DFT results

rev-vdW-DF2 predicts that star-C4 adsorbed on Ir(111) (star-C4: three bare carbon atoms around a fourth) has a net QTAIM charge on the adsorbate of -1.05 e, a ΔΦ$_{ads}$ at an area of 1.03 nm² per adsorbate of -0.04 eV and a highest-frequency harmonic mode of the adsorbate of 898 cm⁻¹.
r2SCAN on HSE06 geometries gives C on Al's site next to a vacancy of Al in α-Al2O3 [R-3c] (charge -1, spin 1/2, about C1 symmetry, nucleus: O with 4 Al at 1.86 to 2.05 Å, 2.32 Å from the atom with the most spin) (remark: in a test radical the isotropic part was over 25% off the all-electron value) an isotropic ¹⁷O hyperfine constant A$_{iso}$ of -28.3 MHz and a ¹⁷O dipolar hyperfine coupling T (A∥ = a$_{iso}$ + 2T) of -21.0 MHz.
r²SCAN predicts that La migration by the interstitial mechanism in monoclinic ZrO2 [P21/c] (path: the lowest for long-range travel along one line, charge +3) (remark: a rival form or path lies close; it may have changed its form; not checked against measurements) has a migration energy at -2% biaxial strain in the (001) plane of 1.716 eV.
transition-state theory on r2SCAN+rVV10 gives (1-ethyl-1,4-cyclohexadiene)(ethylbenzene)ruthenium adsorbed on a-SiO$_{2}$ (4.1 OH/nm²) (1.45 nm² cell, gas at 10 Pa) (remark: not checked against measurements; one patch of a glass that a learned potential made; the reference surface relaxed to a lower form; the slab has a lower form) a log10 θ$_{mol}$,eq (fractional, non-reactive) at 250 °C of -3.8.
r2SCAN+rVV10 predicts that the band of the bend of NH bonded to Al and N (one mode per cell) at the reacting site after the step N2H4(g) → N2H3* + H* (at two bonded surface atoms (bare Al and bare N)) on clean AlN(10-10) (1.2 nm² cell) (remark: the product may have lower forms) has a harm. freq. of 1428 cm⁻¹ and a harmonic vibrational frequency upon H-to-D isotopic substitution of 1106 cm⁻¹.
r²SCAN gives cubic GaAs (gallium arsenide) [F-43m] (under a constant hydrostatic pressure of 4 GPa, in tension along [100], other stresses relaxed, stress and strain counted from the hydrostatic state) a lateral strain normal to both the tensile axis and [010] at 15% elongation of -3.8 %, a lateral strain normal to both the tensile axis and [010] at 17.5% elongation of -4.2 %, a lateral strain normal to both the tensile axis and [010] at 20% elongation of -4.6 %, a lateral strain normal to both the tensile axis and [010] at 22.5% elongation of -5.0 %, a lateral strain normal to both the tensile axis and [010] at 25% elongation of -5.4 % and a lateral strain normal to both the tensile axis and [010] at 27.5% elongation of -6.0 %.
r2SCAN-D4//ωB97X-D3(BJ) predicts that the gas-phase dissociative ionization e⁻ + SnEt2Cl → SnEtCl + C2H5⁺ + 2 e⁻ (remark: not checked against measurements) has a thermodynamic threshold (T = 0 K) of 9.48 eV.
ωB97M-V//PBE0-D3(BJ) gives the gas-phase reaction ZrF4 + H2S → ZrF3(SH) + HF (remark: not checked against measurements; the saddle lies below the separated products; the barrier from the reactants' complex may be much higher) a Δ‡H (one step, 298 K, from separated reactants) of 54.9 kJ/mol, a Gibbs free energy of activation at 298 K and 1 bar (one step, relative to separated reactants) of 94 kJ/mol, a Gibbs free energy of activation at 500 K and 1 bar (one step, relative to separated reactants) of 122 kJ/mol and a Gibbs free energy of activation at 700 K and 1 bar (one step, relative to separated reactants) of 149 kJ/mol.
HSE06 (relaxed in HSE06) gives oxygen vacancy (V_O) in amorphous indium gallium zinc oxide with In:Ga:Zn = 2:3:1 (mean over sites) (remark: a learned potential made the glass; not checked against measurements; the RPA puts such levels lower in energy; some of its traps are shallow in r2SCAN, and may ionise in a larger cell) a transition level (+2/0) below E$_{c}$ of 0.01 eV, an E$_{c}$ − E(+2/0), both charge states taken after any downhill hop of -0.14 eV and a +2/0 transition level below the conduction band, with both charges kept at one site of 0.13 eV.
HSE predicts that polar orthorhombic (Pca2_1) Hf$_{0.5}$Zr$_{0.5}$O$_{2}$, Al on 6.25% of cation sites, Ga on 6.25% of cation sites, compensating O vacancies on 3.12% of O sites (stress-free, one quasi-random Hf14Zr14Al2Ga2O62 cell) (remark: not checked against measurements; the polar phase is strongly distorted) has a B$_{H}$ of 178 GPa and an arithmetic mean of the Voigt and Reuss shear moduli of 79 GPa.
rev-vdW-DF2 gives Ta(CH$_{3}$O)$_{3}$* + NH$_{2}$* formation from Ta(CH$_{3}$O)$_{3}$(NH$_{2}$)* on the (10-11) plane of ε-TaN with a terminating N layer a Ta-N bond length in the transition state (breaking bond) of 3.14 angstrom, a modulus of the imaginary harmonic frequency of the transition structure on a rigid slab of 92 cm⁻¹, a net charge on the adsorbate at the saddle point (Bader partitioning) of -0.21 e and a ZPE(TS) − ZPE(reactant state) of -0.09 eV.
PBE0-D3(BJ) on r2SCAN+rVV10 geometries predicts that the reaction Si-O + HCl → Si-Cl + H-O of one molecule with one Si-O bond in hydrogen-free a-SiOC containing 9 at.% carbon (Si$_{42}$C$_{10}$O$_{64}$ cell) (at one 1.67 Å bond picked as typical, with the attacked Si bonded to 3 O and 1 C, and the leaving O to 2 Si at an angle of 131° to the bond) (remark: barely checked against measurements; the glass is a bond-switching model; probably about 0.2 eV too low, to judge by coupled cluster on molecules) has an E(TS) − E(free molecule) − E(empty glass) of 1.51 eV and a barrier to reaction from the molecule's energetically most favourable state beside the bond of 2.05 eV.
a collision-limit estimate on PBE0-D3(BJ) predicts that the gas-phase reaction GeMe3(OPh) → GeMe3 + OPh (remark: not checked against measurements) has an upper bound on log10(k∞/s⁻¹) at 200 °C of -15.4, an upper bound on log10(k∞/s⁻¹) at 300 °C of -9.3 and an upper bound on log10(k∞/s⁻¹) at 400 °C of -5.0.
rev-vdW-DF2 predicts that Rh(C$_{2}$H$_{5}$)F$_{5}$/Rh(111) (remark: some starts fell apart, so it may be short-lived) has a net QTAIM charge on the adsorbate of -1.20 e, a ΔΦ$_{ads}$ at an area of 1.01 nm² per adsorbate of 1.13 eV and a highest-frequency harmonic mode of the adsorbate of 3045 cm⁻¹.
HSE06 on r2SCAN geometries gives Mo diffusion by exchange with a vacancy in cubic HfN (hafnium nitride) [Fm-3m] (on Hf's site, paired with a vacancy of Hf) (remark: not checked against measurements; a hybrid on so coarse a k-mesh is unreliable in a metal; activation energies built on it missed their lab check) a migration barrier in all three dimensions of 4.16 eV and an E$_{saddle}$,max (solute hops) − E$_{min}$ (solute–vacancy pair) of 4.16 eV.
HSE gives an Ag dopant on a Si site (Ag$_{Si}$) in 4H-silicon carbide [P6$_{3}$mc] (on the hexagonal site of Si, net spin 2 μB at charge -1 and 1 μB at charge -2) (remark: the spin is unsure; such barriers missed their lab check, and real ones can be far lower) a non-radiative electron-capture barrier by Marcus theory, starting from charge state -1 of 0.70 eV.
PBE0-D3(BJ) on r2SCAN+rVV10 geometries gives one CH4 molecule in amorphous-phase Si$_{4}$O$_{5}$N$_{2}$ (at one cell's lowest site, centred 2.53 Å from the nearest atom of the undisturbed glass, closest contact H to O 2.20 Å) (remark: not checked against measurements; a learned potential made the glass) an insertion energy (from the gas phase, negative when bound) of -0.01 eV.
r²SCAN predicts that a Zn atom (bonded to 4 O at 1.90 to 2.06 Å) (the higher in coupling of 2 such) in amorphous In-Ga-Zn oxide (In:Ga:Zn = 5:1:6) (defect-free, quenched sample 2) (remark: such values missed their lab check; a learned potential made the glass) has a ⁶⁷Zn quadrupolar coupling constant C_Q of 21.3 MHz and an asymmetry parameter of the nuclear quadrupole interaction of 0.59.
GGA-PBEsol gives Ti self-diffusion in bulk hcp Ti (remark: the same calculation in r2SCAN missed its lab check; not relaxed in its magnetic state) a V_Ti formation energy of 2.16 eV.
r2SCAN + T-matrix and Boltzmann transport gives Ce on C's site in C [Fd-3m] (charge +2, no free-carrier scattering, 1e20 defects/cm³) (remark: this method missed its lab check on dopants that give free carriers) a ⟨τ$_{ph}$-def⁻¹⟩ at 4 THz (mass difference only) of 10 ns⁻¹, a ⟨τ$_{ph}$-def⁻¹⟩ at 6 THz (mass difference only) of 310 ns⁻¹, a ⟨τ$_{ph}$-def⁻¹⟩ at 8 THz (mass difference only) of 600 ns⁻¹, a ⟨τ$_{ph}$-def⁻¹⟩ at 12 THz (mass difference only) of 90 ns⁻¹, a ⟨τ$_{ph}$-def⁻¹⟩ at 16 THz (mass difference only) of 57 ns⁻¹ and a ⟨τ$_{ph}$-def⁻¹⟩ at 24 THz (mass difference only) of 76 ns⁻¹.
transition-state theory on PBEsol with r2SCAN+rVV10's prefactor predicts that a Fe adatom on Ag(111) (remark: the same calculation in r2SCAN+rVV10 missed its lab check on barriers) has a k$_{hop}$ per path along the easiest direction (T = 25 °C) of 8.8e+10 s⁻¹.
transition-state theory on rev-vdW-DF2//r2SCAN+rVV10 (no better than guessing on published processes) gives the initial uptake of tricarbonyl(trimethylenemethane)ruthenium after the inhibitor aniline (100 Pa; a layer with a one-molecule gap in each cell wherever it stays) on bare Pt(111) versus amorphous SiO2 with 4.1 OH per nm² (precursor at 10 Pa) (remark: this method missed its lab check on sticking probabilities; first steps on ideal surfaces, not a film's selectivity; one patch of a glass that a learned potential made; the limits are for a further step that takes 1 s or no time; the reference surface relaxed to a lower form; the slab has a lower form; this approach missed its lab check on selectivity) a lower bound on the base-10 logarithm of the uptake rate on Pt(111) relative to SiO$_{2}$ at 350 °C of 7.5 and an orders of magnitude by which uptake on Pt(111) is faster than on SiO$_{2}$ at 350 °C, upper limit of 11.6.
harmonic transition-state theory on rev-vdW-DF2 predicts that the elementary step *Al(CH$_{3}$CH(CH$_{3}$)O)(CH$_{3}$) → *Al(CH$_{3}$CH(CH$_{3}$)O) + *CH$_{3}$ on Al$_{3}$Ti(110) (Al termination) (remark: this method missed its lab check on barriers) has a log10 of the forward rate coefficient in s⁻¹ at 200 °C of 3.3, a log10 of the forward rate coefficient in s⁻¹ at 300 °C of 5.0, a log10 of the forward rate coefficient in s⁻¹ at 400 °C of 6.2 and a log10 of the reverse rate constant in s⁻¹ at 300 °C, per site at unit coverages of 12.3.
transition-state theory on optB88-vdW//r2SCAN+rVV10 predicts that the reaction [C4H11O3P]* + Ru(dmbd)(CO)3 → [C4H11O3P]Ru(dmbd)(CO)2* + CO (Ru(dmbd)(CO)3 = tricarbonyl(2,3-dimethylbutadiene)ruthenium) at a full inhibitor layer of butylphosphonic acid (bound by BuPO3H2 → PC4H10O3* + ½ H2; 5.7 per nm²), less one molecule per cell, on Ru(0001) (clean surface) (1.57 nm² cell, gas at 10 Pa) (remark: not checked against measurements; a higher saddle may lie on the way; a spectator ligand has slipped on or left its metal; the reference layer relaxed to a lower form; with estimated vibrations) has a log10(r$_{net}$ / s⁻¹) per site at 150 °C, competing reactions neglected of -29.1, a log10(r$_{net}$ / s⁻¹) per site at 250 °C, competing reactions neglected of -24.1 and a log10(r$_{net}$ / s⁻¹) per site at 350 °C, competing reactions neglected of -20.7.
HSE06 on r2SCAN geometries predicts that an O atom (bonded to 2 In, 1 Ga and 1 Zn; 3.26 Å from the defect) at an O vacancy holding two H (charge +2; as one H on metal and a hydroxyl; the missing O was bonded to 1 In, 1 Ga and 1 Zn; nearest metals Ga at 1.8 Å, Zn at 2.1 Å, In at 2.1 Å, Ga at 3.0 Å and Zn at 3.6 Å) in a-In–Ga–Zn–O with cation ratio In:Ga:Zn = 2:1:1 (remark: such values missed their lab check; a learned potential made the glass; includes a lasting rearrangement of the glass) has a ¹⁷O C_Q of 3.41 MHz.
transition-state theory on r2SCAN+rVV10 predicts that the reaction [CH3O]* + Ru(EtCp)2 → EtCp* + [CH3O]Ru(EtCp) (Ru(EtCp)2 = bis(ethylcyclopentadienyl)ruthenium) at a full inhibitor layer of trimethoxy(phenyl)silane (bound by SiPh(OMe)3 → SiC8H11O2* + CH3O*; 1.1 per nm²) on TiN(100) (clean surface) (1.78 nm² cell, gas at 10 Pa) (remark: not checked against measurements; no saddle was found; the products lie above the transition state; with estimated vibrations) has a log10(r$_{net}$ / s⁻¹) per site at 150 °C, competing reactions neglected of -40.5, a log10(r$_{net}$ / s⁻¹) per site at 250 °C, competing reactions neglected of -32.1 and a log10(r$_{net}$ / s⁻¹) per site at 350 °C, competing reactions neglected of -26.5.
r²SCAN predicts that an O atom (bonded to 1 In and 3 Zn; 3.21 Å from the defect) at interstitial H (charge -1; as a hydroxyl; nearest metals Zn at 2.5 Å, Zn at 2.6 Å, In at 2.7 Å, In at 2.9 Å and Zn at 2.9 Å) in a-In–Ga–Zn–O with cation ratio In:Ga:Zn = 2:1:3 (remark: such values missed their lab check; a learned potential made the glass; it may ionize in a larger cell; metals trap two of the electrons, and in HSE06 such forms are almost never as stable as charge +1) has a ¹⁷O C_Q of 2.71 MHz and an asymmetry parameter of the nuclear quadrupole interaction of 0.43.
LAK on r2SCAN geometries gives a Zn atom (bonded to 4 O; 3.81 Å from the defect) at an O vacancy holding two H (charge 0; as two H on metals; the missing O was bonded to 2 In and 2 Zn; nearest metals Zn at 1.9 Å, Zn at 2.3 Å, In at 2.4 Å, In at 2.6 Å and Zn at 2.7 Å) in amorphous indium zinc oxide with an atomic In:Zn ratio of 1:3 (remark: such values missed their lab check; a learned potential made the glass; includes a lasting rearrangement of the glass) a ⁶⁷Zn quadrupolar coupling constant C_Q of 25.6 MHz.
ωB97X-D3(BJ) predicts that gaseous TiCl3(OCH2CF3)⁺ (doublet, rearranged, cation of: trichloro(2,2,2-trifluoroethoxo)titanium) has a Ti Hirshfeld charge of 0.55 e, a lowest net atomic charge on Cl from Hirshfeld population analysis of -0.01 e, a most positive stockholder (Hirshfeld) charge of any Cl atom of 0.12 e, a Hirshfeld N$_{α}$ − N$_{β}$ for the Ti atom of 0.00, a lowest Hirshfeld spin population on a single Cl atom of 0.00 and a highest Cl Hirshfeld spin population of 0.52.
DFT-LDA predicts that a parallel bilayer of BN midway between Ab Bc and Ab Ca stacking (under a vertical pressure of 1 GPa, sites lettered from the bottom, anions in capitals) (remark: not checked against measurements) has an energy (enthalpy) relative to Ab Bc stacking of 6.18 meV per unit cell and a vertical separation between the closest atomic planes of neighboring layers of 3.176 angstrom.
ωB97M-V//ωB97X-D3(BJ) gives the gas-phase dissociation HfHCl3 → HfHCl2 + Cl (remark: not checked against measurements) a BDE at 0 K of 5.41 eV.
r²SCAN predicts that Lu-substituted wurtzite AlN (33.3% cation-site substitution) ((0001) film at -2% biaxial strain, one quasi-random Al32Lu16N48 cell, single domain) (remark: the same calculation in r2SCAN+rVV10 missed its lab check) has a piezoelectric charge constant d$_{33}$,f of a clamped film, perpendicular to the film plane of 5.65 pm/V.